DFT results

Compound	Functional	Remark	Result
single O adatom on the Rh(111) surface	RPBE	the same calculation in r2SCAN+rVV10 missed its lab check on barriers	ΔE_hop, easy direction 0.437 eV
single Al self-adatom on Al(111) under 1.5% biaxial compression	r2SCAN+rVV10	not checked against measurements	ΔE_hop, easy direction 0.036 eV
a single N adatom on Pt(100)	PBEsol	the same calculation in r2SCAN+rVV10 missed its lab check on barriers	ΔE_hop, easy direction 0.308 eV
Os/GaN(101̄0) (single adatom, bare surface)	PBEsol	the same calculation in r2SCAN+rVV10 missed its lab check on barriers; the adatom is metastable, as it's lower once it enters or rearranges the surface; it may sink or react before it hops; assumes that the spin changes freely along the path; functionals disagree on its spin	ΔE_hop, easy direction 0.798 eV; second-lowest directional hopping barrier for surface diffusion 2.305 eV
W/Ir(111) (single adatom, 1.5% biaxial tensile strain)	PBEsol	not checked against measurements	ΔE_hop, easy direction 0.690 eV
individual manganese adatom on the surface of monolayer 1T-ZrS₂	rev-vdW-DF2	the same calculation in r2SCAN+rVV10 missed its lab check on barriers; a closer site of lower spin may have been missed	ΔE_hop, easy direction 0.745 eV
a single Mn adatom on Ag(110)	r2SCAN+rVV10	this method missed its lab check on barriers	ΔE_hop, easy direction 0.175 eV; second-lowest directional hopping barrier for surface diffusion 0.960 eV; exchange diffusion barrier with a surface atom 0.180 eV
a single Pd adatom on monolayer 1T-SnS2	HSE06//r2SCAN+rVV10	the same calculation in r2SCAN+rVV10 missed its lab check on barriers	ΔE_hop, easy direction 0.906 eV
Ag/α-quartz SiO₂(0001) (single adatom, bare siloxane-terminated surface)	rev-vdW-DF2	the same calculation in r2SCAN+rVV10 missed its lab check on barriers; the search for paths was incomplete	ΔE_hop, easy direction 0.030 eV; second-lowest directional hopping barrier for surface diffusion 0.031 eV
V on graphene (one adsorbed atom)	r2SCAN+rVV10	this method missed its lab check on barriers	ΔE_hop, easy direction 0.165 eV
a single P adatom on Ni(100)	RPBE	the same calculation in r2SCAN+rVV10 missed its lab check on barriers	ΔE_hop, easy direction 1.245 eV
single B adatom on the W(211) surface	PBEsol	the same calculation in r2SCAN+rVV10 missed its lab check on barriers	ΔE_hop, easy direction 0.983 eV
single Pb adatom on the Os(0001) surface	r2SCAN+rVV10	this method missed its lab check on barriers	ΔE_hop, easy direction 0.077 eV
Nb/MgO(100) (single adatom, bare surface)	rev-vdW-DF2	the same calculation in r2SCAN+rVV10 missed its lab check on barriers	ΔE_hop, easy direction 0.597 eV
a single S adatom on Ti(0001)	RPBE	the same calculation in r2SCAN+rVV10 missed its lab check on barriers	ΔE_hop, easy direction 0.165 eV
a single Zr adatom on Mg(0001)	PBEsol	the same calculation in r2SCAN+rVV10 missed its lab check on barriers	ΔE_hop, easy direction 0.143 eV
individual tin atom on a bare (0001)-oriented alpha-Al₂O₃ substrate	HSE06//r2SCAN+rVV10	the same calculation in r2SCAN+rVV10 missed its lab check on barriers	ΔE_hop, easy direction 0.308 eV
Si/WC(0001) (W-terminated, clean), single adatom	RPBE	the same calculation in r2SCAN+rVV10 missed its lab check on barriers	ΔE_hop, easy direction 0.395 eV
single Cl adatom on bare CoSi2(111), ending in a Si-Co-Si trilayer	r2SCAN+rVV10	this method missed its lab check on barriers	ΔE_hop, easy direction 0.299 eV
single Ta adatom on monolayer WSe₂ under 1.5% of biaxial tension	rev-vdW-DF2	the same calculation in r2SCAN+rVV10 missed its lab check on barriers; a closer site of lower spin may have been missed; the adatom is metastable, as it's lower once it enters or rearranges the surface; it may sink or react before it hops	ΔE_hop, easy direction 0.686 eV
a single Cl adatom on monolayer MoSe2	HSE06//r2SCAN+rVV10	the same calculation in r2SCAN+rVV10 missed its lab check on barriers	ΔE_hop, easy direction 0.301 eV
single Nb adatom on the Pd(111) surface	PBEsol	the same calculation in r2SCAN+rVV10 missed its lab check on barriers	ΔE_hop, easy direction 0.106 eV
a single N adatom on monolayer 1T-PtS2	r2SCAN+rVV10	this method missed its lab check on barriers; the adatom is metastable, as it's lower once it enters or rearranges the surface; it may sink or react before it hops	ΔE_hop, easy direction 1.755 eV
a single Sn adatom on Si(111), with one Cl on each top Si atom	r2SCAN+rVV10	this method missed its lab check on barriers; a lower route may have been missed; the adatom is metastable, as it's lower once it enters or rearranges the surface; may depend on the cell and k-mesh	ΔE_hop, easy direction 0.443 eV
single Ir adatom on the Re(0001) surface	PBEsol	the same calculation in r2SCAN+rVV10 missed its lab check on barriers	ΔE_hop, easy direction 0.722 eV
Bi/TaC(100) (single adatom, bare surface)	RPBE	the same calculation in r2SCAN+rVV10 missed its lab check on barriers	ΔE_hop, easy direction 0.742 eV
Ni/Ta(110) (single adatom, 3% biaxial tensile strain)	PBEsol	not checked against measurements	ΔE_hop, easy direction 0.549 eV
a single H adatom on bare RuAl(110)	RPBE	the same calculation in r2SCAN+rVV10 missed its lab check on barriers	ΔE_hop, easy direction 0.348 eV; second-lowest directional hopping barrier for surface diffusion 0.681 eV
a single Co adatom on one layer of pseudomorphic Au on Ru(0001)	PBEsol	not checked against measurements; the added element's arrangement is assumed	ΔE_hop, easy direction 0.097 eV; exchange diffusion barrier with a surface atom 0.934 eV
isolated Mn adatom on Mo(110) under 3% biaxial compressive strain	r2SCAN+rVV10	not checked against measurements	ΔE_hop, easy direction 0.261 eV
Zr/AlN(101̄0) (single adatom, bare surface)	r2SCAN+rVV10	this method missed its lab check on barriers; the program warned about an electronic state; assumes that the spin changes freely along the path	ΔE_hop, easy direction 0.930 eV